Computed values

| Compound | System | Functional | Remark | Result |
|---|---|---|---|---|
| (101)-oriented alpha-cristobalite SiO₂ with 4.9 Q3 Si-OH surface sites per nm² | band of the O-H stretch of OH bonded to Hf (one mode per cell) at the reacting site after the step Hf-O-H* + Hf(NMe2)4 → Hf-O-Hf(NMe2)3* + HNMe2 (earlier: HfCl4 binds at O-H and loses Cl as HCl, then H2O replaces the grafted group's Cl with OH, releasing HCl (three times)), A_cell = 1.6 nm² | r2SCAN+rVV10 | such values missed their lab check in r2SCAN+rVV10; the product may have lower forms | harmonic frequency 3863 1/cm; band position with Morse anharmonic correction 3677 1/cm; harmonic wavenumber ν̃ of the deuterated analogue (D instead of H) 2814 1/cm |
| hydroxylated m-HfO₂(-111) surface (OH coverage: 2.3 nm⁻² terminal, 2.3 nm⁻² bridging) | band of the antisymmetric Mo-F stretch of F bonded to Mo (one mode per cell) at the reacting site before the step O-MoF5* + H2O → O-MoF4(OH)* + HF (earlier: MoF6 binds at O-H and loses F as HF), A_cell = 1.3 nm² | GGA-PBEsol | such values missed their lab check in r2SCAN+rVV10; other bonds also changed, which the equation doesn't show | harmonic frequency 644 1/cm |
| (0001) surface of β-Si₃N₄ bearing 6.0 NH₂ and 6.0 NH per square nanometer | band of the antisymmetric Si-N stretch of NH2 bonded to two Si (one mode per cell) at the reacting site before the step N-MoF5* + N2H4 → N-MoF4(NHNH2)* + HF (earlier: MoF6 binds at N-H and loses F as HF; one surface proton had also moved), A_cell = 1.5 nm² | r2SCAN+rVV10 | such values missed their lab check in r2SCAN+rVV10; less sure, as it couples to atoms that were held | harmonic frequency 731 1/cm |
| 2×1-reconstructed (100) face of silicon with one hydrogen atom chemisorbed on every dimer atom | band of the bend of CH bonded to two C and Hf (mixed with the C-C stretch of CH bonded to two C and Hf; the 3rd highest in wavenumber of 6 such; 6 modes per cell) at the reacting site after the step Si-H* + Hf(MeCp)2Me(OMe) → Si-Hf(MeCp)2(OMe)* + CH4, A_cell = 1.2 nm² | GGA-PBEsol | the product may have lower forms | intensity-weighted average harmonic wavenumber 1035 1/cm |
| GaN (gallium nitride) | Nᵢ–Nᵢ, charge 0, C1 symmetry, local vibrational mode: the 6th highest of 7 found about its light atoms, shared by the defect's N and N, in a phonon gap | r2SCAN meta-GGA | its lab check passed, but had no case like this | harmonic vibrational frequency 402 1/cm; harmonic LVM frequency (defect nitrogen pair as ¹⁵N¹⁵N instead of ¹⁴N¹⁴N) 395 1/cm |
| a-InGaZnO₄ with 6.9 surface OH sites per nm² | band of the O-H stretch of hydrogen-bonded OH bonded to Ga and In (one mode per cell) at the reacting site before the step O-H* + O-AlCl2* → (O)2AlCl* + HCl (earlier: AlCl3 monomer binds at O-H and loses Cl as HCl), A_cell = 1.2 nm² | r2SCAN+rVV10 | such values missed their lab check in r2SCAN+rVV10; one small patch, and a learned potential made the glass; other bonds also changed, which the equation doesn't show | harmonic frequency 3340 1/cm; harmonic wavenumber ν̃ of the deuterated analogue (D instead of H) 2436 1/cm |